Computed values

F6 I1 Rb1 [R-3m, No. 166] was studied in DFT (LDA), where its hole mass (harmonic mean over directions) equals 3.611 m_e.